Calculated properties

PBEsol on HSE06 geometries gives an N vacancy (charge +1; 3.4 Å into the amorphous Si3N4 from the interface at the Ga face (0001) of GaN; nearest its centre are Si at 1.6 Å, Si at 1.6 Å and Si at 2.2 Å) in a stack of slab of GaN with Si3N4-covered polar faces (remark: atoms' shifts narrowly missed their lab check; one small model of the interface) a defect-induced N 1s XPS binding energy shift in the initial-state approximation for the one atom of the highest-valued of 4 types located 2.7 Å from the center of the defect of 0.98 eV, a defect-induced N 1s core-level binding energy shift (initial-state approximation, single atom at 2.8 Å from the defect centre, lower-valued of 2 groups there) of 0.35 eV, an initial-state N 1s BE shift due to the defect for the atom with the higher of 2 distinct values 2.8 Å from its center of 0.44 eV, a defect-induced initial-state N 1s core-level shift for one atom 2.9 Å from the defect center of 0.48 eV, a defect-induced initial-state N 1s core-level shift for one atom 3.0 Å from the defect center of 0.29 eV and a defect-induced initial-state N 1s core-level shift for one atom 3.2 Å from the defect center of 0.80 eV.